the reaction ScCl<sub>3</sub>(g) + Si<sub>2</sub>Cl<sub>6</sub>(g) → Sc(SiCl<sub>3</sub>)Cl<sub>2</sub>(g) + SiCl<sub>4</sub>(g) was studied in ωB97X-D3(BJ) (remark: an atom bridges the metal and another atom in the product), where its molar reaction entropy Δ<sub>r</sub>S at T = 298 K and p = 1 bar equals 6.9 J/(mol K) and its ΔZPE of reaction equals -0.6 kJ/mol. GaN:Cl (P63mc, [Cl] = 1.2×10²¹ cm⁻³, 2.78% of N sites) (periodically repeated neutral dopants, lattice constants fixed at the undoped r2SCAN values, no SOC) was studied in HSE06 on r2SCAN geometries (remark: not checked against measurements), where its VBM energy of the doped crystal relative to the pristine VBM, after alignment at the host cores equals -0.096 eV, its fraction of spectral weight preserved at the valence band edge equals 94 %, its projection of the VBM state onto Cl equals 0.4 %, its doping-induced conduction band edge shift (aligned at the host cores) equals -0.309 eV, its spectral weight retained by the conduction band edge equals 97 % and its Cl share of the CB edge equals 0.8 %. Within transition-state theory on r2SCAN+rVV10, the etch step Br2(g) → Br (held as an anion, near the surface but with no covalent bond to it) + Br (on a further Ge and a further Ge), with the surface's Ge-Ge parted (the first reaction of Br2 near the Ge-Ge back bond of (*Ge)2GeBr2; once the site has reacted with 1 HBr) on (2×1) Ge(100) with one hydrogen atom chemisorbed on each atom of the surface dimers (1.28 nm² supercell) (remark: this method missed its lab check on barriers; another bond may react more easily) is found to have a log10 reaction rate (s⁻¹ per free site, from gas, 1 Torr, 25 °C) of 2.0, a log10 reaction rate (s⁻¹ per free site, from gas, 1 Torr, 250 °C) of 2.0, a log10 reaction rate (s⁻¹ per free site, from gas, 1 Torr, 600 °C) of 2.0, a log10 of the elementary-step rate constant in s⁻¹ from the adsorbed state at T = 25 °C of 5.2, a log10 of the elementary-step rate constant in s⁻¹ from the adsorbed state at T = 250 °C of 8.2 and a log10 of the elementary-step rate constant in s⁻¹ from the adsorbed state at T = 600 °C of 9.8. Within HSE06, K on the Al site in wurtzite aluminum nitride (charge +1, spin 3/2, about C3v symmetry, nucleus: N with 3 Al at 1.82 to 1.83 Å and 1 K at 2.39 Å, 3.78 Å from the atom with the most spin) (remark: a state with opposed spins is lower; the ground state is unsure) is found to have a spin-up minus spin-down p occupation in the atom's PAW sphere of 0.027 electrons. Ta on the Ge site in rutile germanium oxide (total magnetization (μB): 0 for q = +1, 1 for q = 0) was studied in DD-r2SCAN, where its configuration coordinate displacement ΔQ for the +1/0 transition equals 1.07 amu^½ Å and its maximum displacement of any atom between the q = +1 and q = 0 geometries equals 0.07 angstrom. Ti on Hf's site next to interstitial Li in monoclinic HfO2 (space group P21/c) (charge 0, spin 1/2, about C1 symmetry, nucleus: Ti with 7 O at 2.02 to 2.41 Å and 1 Li at 2.31 Å, part of the defect and with the most spin) was studied in HSE06 (remark: transition-metal guests' couplings missed their lab check; the orbital term is left out, and may be large), where its ⁴⁷Ti anisotropic hyperfine coupling b (A∥ = a + 2b) equals -16.3 MHz. Within transition-state theory on RPBE//r2SCAN+rVV10, the reaction Cl* + SiH3* → SiH3Cl (ligand's removal by a reducing agent's fragment; following SiH3Cl → SiH3* + Cl*; the grafted Si is bonded to three Cu of the surface) on clean Cu(111) (surface cell area 0.88 nm²) (remark: not checked against measurements; a lower path may exist) is found to have a log10 of k in 1/s for the activated step at a temperature of 100 °C of -0.1, a log10 of k in 1/s for the activated step at a temperature of 200 °C of 2.4, a log10 of k in 1/s for the activated step at a temperature of 300 °C of 4.1 and a log10 of k in 1/s for the activated step at a temperature of 400 °C of 5.2. Within r2SCAN, an O atom (bonded to 2 In and 2 Ga; 3.89 Å from the defect) at interstitial H (charge -1; as H on metal; nearest metals In at 1.9 Å, In at 2.0 Å, Ga at 3.2 Å, Ga at 3.2 Å and In at 3.5 Å) in amorphous In-Ga mixed oxide with a molar In-to-Ga ratio of 1:2 (remark: not checked against measurements; a learned potential made the glass; usually not the lowest form at this charge; includes a lasting rearrangement of the glass; without the cell's charged background, about 0.2 eV higher per unit of positive charge; with the core hole its sign may differ) is found to have an initial-state contribution to the O 1s binding energy shift from the average over O atoms in the defect-free film of 0.31 eV and a defect-induced initial-state shift in the O 1s binding energy of the same atom of -0.03 eV. Within r2SCAN, Ni substitution for Si at the (114)[1-10] symmetric tilt GB in C11b-type WSi<sub>2</sub> (solute swapped for a Si atom 0.7 Å from the plane of the boundary, one per 0.82 nm² of boundary area) (remark: not checked against measurements) is found to have a ΔE<sub>seg</sub> from a substitutional site in bulk WSi<sub>2</sub> (negative = attractive) of -1.21 eV. Within HSE06, the chlorine-on-oxygen substitutional defect in Ga<sub>2</sub>O<sub>3</sub> (amorphous) (O site, d(O–Ga) = 1.86, 1.94, 2.05, 2.08 Å in the pristine structure) (remark: a learned potential made the glass; not checked against measurements; one site in one model; includes a lasting rearrangement of the glass; a lower form of another sort isn't counted) is found to have a Fermi level, counted upwards from the conduction band minimum, at which the ion takes two electrons and parts into a neutral O vacancy and a distant ion (charge +1) of -0.46 eV. a free-standing (101)-oriented anatase TiO<sub>2</sub> film (I41/amd, 4 cation layers thick) (2×1 supercell of 39 Å², on each face 1 O sites each replaced by 2 Cl) was studied in LDA on r2SCAN+rVV10 geometries (remark: not checked against measurements), where its γ<sub>surf</sub> (mean of both faces, relative to the crystal and free HCl and H2O at 0 K) equals 0.37 J/m², its formation energy of the Cl-substituted slab from the clean slab and HCl with loss of H<sub>2</sub>O, per O replaced by 2 Cl (negative if favourable) equals -1.002 eV and its absolute value of the vacuum-level discontinuity across the film equals 0.00 eV. H<sub>3</sub>PO<sub>4</sub>-promoted Si–O bond cleavage by water in the gallium silicate cluster SiF<sub>3</sub>-OGa(OH)<sub>2</sub>(H<sub>2</sub>O) in aqueous solution (with 3 extra explicit water molecules and 1 M etchant, via an associative route) was studied in ωB97M-V/C-PCM//B3LYP-D4 (remark: this method missed its lab check; the vibrations don't confirm a saddle; the metal has fewer neighbors than in many solids, so may react far more easily than its film; the metal may hold too few waters; forms with a further bridge, which can be much lower, were left out), where its Gibbs free energy of activation ΔG‡ at 25 °C for the greatest climb from the reactants or any previously reached minimum (whether or not on the path) equals 38.2 kJ/mol and its log10 of the Eyring rate constant per bond (s⁻¹) at 25 °C and 1 M etchant equals 6.1. The Ga recoil in gallium(III) phosphide (space group F-43m) (one simulation of a primary knock-on atom with 4 bonds to phosphorus, 0 K cell of 144 atoms, launched with 18.8 eV roughly 3° off [100] and 53° from head-on toward a bonded neighbor, launch line passing 1.8 Å from the phosphorus atom 4.2 Å ahead) was studied in r2SCAN molecular dynamics, where its potential energy relative to the perfect crystal at 6.01 fs equals 0.94 eV, its potential energy relative to the perfect crystal at 7.61 fs equals 1.43 eV, its potential energy relative to the perfect crystal at 12.57 fs equals 2.97 eV, its potential energy relative to the perfect crystal at 17.82 fs equals 4.00 eV, its potential energy relative to the perfect crystal at 27.12 fs equals 4.89 eV and its potential energy relative to the perfect crystal at 38.94 fs equals 6.17 eV. Within PBE0-D3(BJ)/SMD//B3LYP-D4, Si–Si acid hydrolysis of Si(SiH<sub>3</sub>)<sub>2</sub>F-SiH<sub>3</sub> (silicon cluster model, aqueous, with H<sub>3</sub>O⁺) (with 3 extra explicit water molecules and 1 M etchant, via an associative route) (remark: this method missed its lab check; a structure keeps a stray imaginary mode; probably too high, as the hydronium must stay beside the bond) is found to have a ΔG of the adduct intermediate with respect to the separate reactants at 25 °C of 97.2 kJ/mol. Within PBEsol, a single Mo adatom on bare β-Si3N4(0001) (remark: the same calculation in r2SCAN+rVV10 missed its lab check on metal adatoms; the surface is metastable, as it has a lower form) is found to have an adatom adsorption energy E<sub>ads</sub> (gas-phase atom as zero, negative if bound) of -6.288 eV. Vacancy-assisted Li migration in IrAl (space group Pm-3m) (substitutional on the Al site, paired with V_Al) was studied in r2SCAN (remark: not checked against measurements; the ideal crystal is unstable in this method; may not be converged with the cell's size), where its binding energy of the solute–vacancy pair (positive values mean binding) equals -0.35 eV. the Al(C<sub>2</sub>H<sub>5</sub>)<sub>3</sub>* + CuCl* → Al(C<sub>2</sub>H<sub>5</sub>)<sub>3</sub>Cl* + Cu* step on the (001) facet of the η2 phase of CuAl with Al/Cu termination, Miller indices referred to axes b < c < a was studied in harmonic transition-state theory on optB88-vdW//rev-vdW-DF2 (remark: the same calculation in rev-vdW-DF2 missed its lab check on barriers; only an estimate, as no saddle converged), where its 200 °C forward rate constant per site at unit coverages, log10(k/s⁻¹) equals 4.8, its 300 °C forward rate constant per site at unit coverages, log10(k/s⁻¹) equals 6.1, its 400 °C forward rate constant per site at unit coverages, log10(k/s⁻¹) equals 7.0 and its lg(k<sub>rev</sub>/s⁻¹) at 300 °C, site-normalised, unit coverages equals 8.3. The band of the O-H stretch of hydrogen-bonded OH bonded to two Al and Zn (the lower in wavenumber of 2 such; one mode per cell) at the reacting site after the step O-SiMe3* + ZnEt2 → O-ZnEt* + SiMe3Et (earlier: SiMe3(NMe2) binds at O-H and loses NMe2 as HNMe2) on hydroxylated α-Al2O3(0001), with 15.3 bridging OH per nm² (1.4 nm² cell) was studied in rev-vdW-DF2 (remark: not checked against measurements; the product may have lower forms), where its IR intensity per cell with the field normal to the surface equals 1.4 km/mol. solid C18H45B3N6 (SMILES CC(C)N(B1NB(N(C(C)C)C(C)C)NB(N(C(C)C)C(C)C)N1)C(C)C) (molecular crystal, space group Cc, Z = 2 per primitive cell) was studied in r2SCAN+rVV10//rev-vdW-DF2 (remark: the same calculation in rev-vdW-DF2 missed its lab check on differences between like compounds; melting and decomposition are ignored), where its log10 of the vapor pressure in Pa at 25 °C equals -6.1, its log10 of the vapor pressure in Pa at 125 °C equals 0.0, its log10 of the vapor pressure in Pa at 175 °C equals 2.0, its log10 of the vapor pressure in Pa at 225 °C equals 3.6 and its temperature at which the vapour pressure of the solid reaches 1 Torr equals 452 K. the gas-phase protolysis W(OH)Cl5 + H2O → W(OH)2Cl4 + HCl was studied in ωB97M-V//ωB97X-D3(BJ) (remark: this method missed its lab check on activation energies), where its enthalpy barrier at 298 K with respect to the free reactants on the singlet potential energy surface equals 59.4 kJ/mol. Within r2SCAN, H interstitial in 1:2:4 (Al:Sn:Zn) amorphous Al-Sn-Zn oxide (q = +1, hydroxyl, d(O–Zn) = 1.97, 2.24 Å, d(O–Sn) = 2.15 Å, d(H···O) = 1.64 Å to the next O) (remark: a learned potential made the glass; this method's wavenumbers just missed their lab check) is found to have an O-H stretching frequency in the harmonic approximation of 2782 cm-1, an O–H distance of 1.015 angstrom and a q<sub>Bader</sub>(H) of 0.62 e. Within HSE06, Ta on the Hf site in ordered Hf<sub>0.5</sub>Zr<sub>0.5</sub>O<sub>2</sub> (space group Pc) (polar orthorhombic phase, Hf and Zr in alternate (001) planes, charge -2, spin 1/2, about C1 symmetry, nucleus: O with 1 Ta at 2.14 Å, 2 Zr at 2.19 to 2.23 Å and 1 Hf at 2.24 Å, 2.14 Å from the atom with the most spin) (remark: this charge is never the stable one) is found to have a principal component of A(¹⁷O) with the smallest absolute value of 3.66 MHz, an oxygen-17 hyperfine interaction tensor eigenvalue with the middle absolute value of 4.77 MHz, an oxygen-17 hyperfine interaction tensor eigenvalue farthest from zero of -4.98 MHz and a core spin-polarisation contribution to A<sub>iso</sub>(¹⁷O) of 1.02 MHz. Within HSE06, interstitial Ag in orthorhombic antimony(III) selenide is found to have a nearest-neighbour Ag–Se distance, charge state +3 of 2.53 angstrom, a nearest-neighbour Ag–Se distance, charge state +1 of 2.51 angstrom and a nearest-neighbour Ag–Se distance, charge state -1 of 2.63 angstrom. An O atom (bonded to 4 Zn; 2.54 Å from the defect) at interstitial H (charge +1; as a hydroxyl; nearest metals Zn at 2.4 Å, Zn at 2.4 Å, Zn at 2.5 Å, Zn at 2.5 Å and Zn at 2.7 Å) in amorphous Ga-Zn mixed oxide with a molar Ga-to-Zn ratio of 1:5 was studied in r2SCAN (remark: such values missed their lab check; a learned potential made the glass), where its ¹⁷O NMR quadrupolar coupling parameter C_Q equals -2.11 MHz and its asymmetry η<sub>Q</sub> of the quadrupole coupling tensor equals 0.40.